Computed values

a Pnma Fe3C (110)/R-3m RbYS2 (10-14) stack was studied in r2SCAN+rVV10 (remark: this method failed a lab check: work of separation), where its work of separation W_sep equals 1.35 J/m^2. I4/mcm Pt3Ge(112) on Fm-3m InTe(110) was studied in r2SCAN+rVV10, where its work of separation W_sep equals 2.01 J/m^2, its d_min (film–substrate) equals 2.61 angstrom and its contact potential Vc equals 0.738 eV. a P6_3/mmc WB2 (10-12)/P-6m2 WC (10-11) stack was studied in r2SCAN+rVV10, where its work of separation W_sep equals 4.79 J/m^2, its d_min (film–substrate) equals 2.06 angstrom and its contact potential Vc equals 0.601 eV. a P-3m1 Sb2Te (0001)/R-3m RbPrSe2 (0001) stack was studied in r2SCAN+rVV10 (remark: this method failed a lab check: work of separation), where its work of separation W_sep equals 0.265 J/m^2.